DFT results

Within GGA-PBE, a GeSiC(11-20) slab (space group P3m1, no. 156) (5.0 Å film) is found to have a surface formation energy of 0.81 J/m2.